Calculated properties

Q: What does r²SCAN give for Ni2LaAsN in Cmcm, No. 63?
A: The La 5d partial density of states at the Fermi level per eV per La atom is 0.20, the La 4f partial density of states at the Fermi level per eV per La atom is 0.13, the Ni 3d partial density of states at the Fermi level per eV per Ni atom is 0.97, the As 4s partial density of states at the Fermi level per eV per As atom is 0.037, the As 4p partial density of states at the Fermi level per eV per As atom is 0.49 and the N 2p partial density of states at the Fermi level per eV per N atom is 0.54.

Task: estimate the r²SCAN result for Zn3NiZr2 in P6_3/mmc, No. 194.
Answer: Zr 4d partial density of states at the Fermi level per eV per Zr atom 1.36, Ni 3d partial density of states at the Fermi level per eV per Ni atom 0.79 and Zn 3d partial density of states at the Fermi level per eV per Zn atom 0.018

Q: What does r²SCAN give for MnPuGe in P6_3/mmc, No. 194?
A: The Pu 6d partial density of states at the Fermi level per eV per Pu atom is 0.23, the Pu 5f partial density of states at the Fermi level per eV per Pu atom is 3.17, the Mn 3d partial density of states at the Fermi level per eV per Mn atom is 0.25, the Ge 4s partial density of states at the Fermi level per eV per Ge atom is 0.009 and the Ge 4p partial density of states at the Fermi level per eV per Ge atom is 0.40.

Q: What does r²SCAN give for SnIn2Mg8 in C2/m, No. 12?
A: The In 5s partial density of states at the Fermi level per eV per In atom is 0.088, the In 5p partial density of states at the Fermi level per eV per In atom is 0.50, the Sn 5s partial density of states at the Fermi level per eV per Sn atom is 0.047 and the Sn 5p partial density of states at the Fermi level per eV per Sn atom is 0.40.